Simulation summary

[transition-state theory on r2SCAN+rVV10] a-SiO₂ with an OH site density of 4.1 sites/nm², tetraisopropoxohafnium adsorbed on a full inhibitor layer of (dimethylamino)trimethylsilane (bound by SiMe3(NMe2) + H* → SiC3H9* + C2H7N; 2.8 per nm²), slab cell with a surface area of 1.45 nm² (remark: not checked against measurements; one patch of a glass that a learned potential made; the slab has a lower form; with estimated vibrations): molecular desorption activation energy from the local Arrhenius slope at 250 °C = 0.71 eV, log10 of the attempt frequency for molecular desorption in s⁻¹ at 250 °C = 19.9, log10 k_des (k_des in s⁻¹) for desorption of the intact molecule at 150 °C = 11.3, log10 k_des (k_des in s⁻¹) for desorption of the intact molecule at 250 °C = 13.0
[transition-state theory on r2SCAN+rVV10] bare W(110) surface, bis(ethylbenzene)molybdenum adsorbed on a full inhibitor layer of pyridine (bound by pyridine → C5H4N* + ½ H2; 4.7 per nm²), slab cell with a surface area of 1.48 nm² (remark: not checked against measurements; a structure isn't fully relaxed; with estimated vibrations): molecular desorption activation energy from the local Arrhenius slope at 250 °C = 0.67 eV, log10 of the attempt frequency for molecular desorption in s⁻¹ at 250 °C = 18.4, log10 k_des (k_des in s⁻¹) for desorption of the intact molecule at 150 °C = 10.5, log10 k_des (k_des in s⁻¹) for desorption of the intact molecule at 250 °C = 12.0, log10 k_des (k_des in s⁻¹) for desorption of the intact molecule at 350 °C = 13.1